Computed values

crystal; space group; system; functional; result
La2S2HF; P-6m2; on the lattice of La2Se2HF; r²SCAN; electron effective mass m* 0.58 mₑ
IrGe; Pnma; +5.4% shear strain between [100] and [001]; r²SCAN; "DOS within ~0.2 eV of EF 0.503 states/eV per atom; energy relative to the unstrained structure 11.61 meV atom⁻¹; shear stress σs 4.138 GPa"
WHfO5; C2/m; -; AM05; direction-averaged hole mass mh (harmonic mean) 2.200 mₑ
MoO3; Cmcm; +0.8% biaxial strain in the (100) plane; DFT-LDA; "energy relative to the unstrained structure 1.004 meV atom⁻¹; average in-plane normal stress (+ tensile, − compressive) 1.629 GPa"